Simulation summary

We ran r2SCAN molecular dynamics on the Si primary knock-on atom (PKA) in SiGe (F-43m) (coordination 4 Ge, 144-atom box, 0 K, recoil angle ≈3° to [100] and 53° to a PKA-to-neighbor bond vector, impact parameter b = 1.8 Å for Ge 4.2 Å ahead) (remark: not checked against measurements; from the kinematics of one head-on collision with a free atom) and found that its minimum Xe ion energy to give the threshold recoil (for any lasting damage) is 31.0 eV and its minimum electron energy to give the threshold recoil (for any lasting damage) is 194 keV.
We ran r2SCAN molecular dynamics on the O primary knock-on atom (PKA) in Al$_2$O$_3$ (α-Al2O3 structure type, 4 coordinating Al atoms, supercell of 190 atoms at 0 K, momentum imparted along [0.96 -1 0.04 0.74], 29° from the vector to a coordinating atom, O atom 2.6 Å ahead lying 0.8 Å off the recoil line) (remark: this method missed its lab check in oxides; from the kinematics of one head-on collision with a free atom) and found that its minimum Xe ion energy to give the threshold recoil (for any lasting damage) is 116 eV and its minimum electron energy to give the threshold recoil (for any lasting damage) is 260 keV.
We ran r2SCAN molecular dynamics on the O primary knock-on atom (PKA) in Si$_2$N$_2$O (sinoite-type, a > b > c, coordinated by 2 Si, 200-atom cell, T = 0 K, initial velocity ~3° off [0-10], 100° from a bond vector toward a neighbor) (remark: this method missed its lab check in oxides; from the kinematics of one head-on collision with a free atom) and found that its minimum Xe ion energy to give the threshold recoil (for any lasting damage) is 32.3 eV and its minimum electron energy to give the threshold recoil (for any lasting damage) is 84.2 keV.
When the O primary knock-on atom (PKA) in SiO$_2$ (α-quartz lattice, CN = 2 (Si), N$_{atoms}$ = 180, T = 0 K, angle of recoil to [0001] ≈ 3°, to an outward bond vector = 68°, impact parameter b = 1.2 Å for O at 3.0 Å along the recoil direction) is calculated with r2SCAN molecular dynamics (remark: this method missed its lab check in oxides; from the kinematics of one head-on collision with a free atom), the minimum Xe ion energy to give the threshold recoil (for any lasting damage) is 35.4 eV and the minimum electron energy to give the threshold recoil (for any lasting damage) is 91.7 keV.
We ran r2SCAN molecular dynamics on the O primary knock-on atom (PKA) in HfO$_2$ (monoclinic baddeleyite structure, axes a < b < c, β = 99°, bonded to 4 Hf, 192-atom cell at 0 K, kicked along [0.99 -1 -0.94], 71° from pointing at a bonded neighbour, on a line that passes 0.1 Å from the O atom 3.6 Å ahead) (remark: this method missed its lab check in oxides; may be off, as a trajectory didn't conserve energy well; from the kinematics of one head-on collision with a free atom) and found that its minimum Xe ion energy to give the threshold recoil (for any lasting damage) is 35.4 eV and its minimum electron energy to give the threshold recoil (for any lasting damage) is 91.7 keV.
We ran r2SCAN molecular dynamics on the Si primary knock-on atom (PKA) in SiC (P6$_3$mc) (4H stacking, struck atom on one of the non-equivalent sites with 4 C first neighbours, 0 K cell of 192 atoms, knocked approx. 3° off the direction opposite a bonded neighbour, 69° from a first-neighbour direction, polar angle 69° from c, C atom 3.2 Å ahead along the recoil line and 1.6 Å off it) (remark: not checked against measurements; from the kinematics of one head-on collision with a free atom) and found that its minimum Xe ion energy to give the threshold recoil (for any lasting damage) is 40.8 eV and its minimum electron energy to give the threshold recoil (for any lasting damage) is 245 keV.